Computed values

crystal	symmetry	system	functional	remark	result
Sr2Rh2Ga3	C2/m	Ru substituting for Rh, 1 in 8	DFT-LDA	doubtful: the cells may differ in a second way, such as a distortion that only some of them made, so their differences needn't come from the stated change	DOS within ~0.4 eV of E_F 0.453 states/eV per atom
1T-platinum(IV) selenide	-	substitutional Lu impurity at the Pt site, 1 out of 9	r2SCAN+D3(BJ)	-	DOS within ~0.4 eV of E_F 0.215 states/eV per atom
L10 VIr	P4/mmm	Ga substituting for Ir, 6.25% Ga	DFT (PBEsol)	-	DOS within ~0.4 eV of E_F 0.966 states/eV per atom
Co5 Ni3	I-4m2	substitutional Zn impurity at the Co site (next to 6 Co and 6 Ni), 1 out of 20	vdW-DF2	-	DOS within ~0.4 eV of E_F 1.152 states/eV per atom; spin polarisation of the electronic states near the Fermi level -56.53 %; net spin magnetization integrated over the cell 36.32 Bohr magnetons; largest single-site spin moment (m_max) 1.614 Bohr magnetons
Ge1 Ta1 V1	P-62m	-	vdW-DF2	-	DOS within ~0.4 eV of E_F 0.804 states/eV per atom; spin polarisation of the electronic states near the Fermi level -10.99 %; largest single-site spin moment (m_max) 0.917 Bohr magnetons
Ca2ZnGa4Al3	P-4m2	-	BEEF-vdW	-	DOS within ~0.4 eV of E_F 0.240 states/eV per atom
P2 Sb1 Se3 Y6	P-1	substitutional Br impurity at the P site, 1 out of 6	mBEEF	-	DOS within ~0.4 eV of E_F 0.349 states/eV per atom
HfPdZn4	P6/mmm	neutral N interstitial, 36-atom cell	SOGGA11	-	DOS within ~0.4 eV of E_F 0.325 states/eV per atom
Al7 Ba3 Mg2	R-3m	-	DFT (PBEsol)	-	DOS within ~0.4 eV of E_F 0.465 states/eV per atom
Cl6 Cs1 Mn1 V1	P312	neutral interstitial H atom, supercell size: 27 atoms	r2SCAN+rVV10	-	DOS within ~0.4 eV of E_F 0.189 states/eV per atom; spin polarisation of the electronic states near the Fermi level 100 %; net spin magnetization integrated over the cell 22 Bohr magnetons; largest single-site spin moment (m_max) 4.532 Bohr magnetons
Ir2 Mo5 Nb1	P-4m2	-	r2SCAN+rVV10	-	DOS within ~0.4 eV of E_F 1.018 states/eV per atom
MgHf3N	Cmcm	-	r2SCAN meta-GGA	-	DOS within ~0.4 eV of E_F 0.553 states/eV per atom